First-principles data

Task: estimate the DD-PBE0 + transition-state theory with r²SCAN prefactors result for oxygen vacancy in low-density amorphous InGaZnO4 (4.75 g/cm³) (mean of the samples) (remark: a learned potential made the glass; not checked against measurements).
Answer: activation energy of the defect's diffusivity (charge +2, 100 to 400 °C) 1.69 eV

Q: What does HSE06-D3(BJ)//r²SCAN+rVV10 give for the reaction Ru(acac)2(CO)2 → Ru(acac)2(CO)* + CO (Ru(acac)2(CO)2 = bis(acetylacetonato)dicarbonylruthenium) at a full inhibitor layer of (dimethylamino)trimethylsilane (bound by SiMe3(NMe2) + H* → SiC3H9* + C2H7N; 2.8 per nm²), less one molecule per cell, on amorphous SiO2 with 4.1 OH per nm² (1.45 nm² cell) (remark: not checked against measurements; one patch of a glass that a learned potential made; the slab has a lower form)?
A: The reaction energy (from the separated reactants to the adsorbed products) is 0.75 eV and the reaction energy (from the separated reactants to the separated products) is 0.90 eV.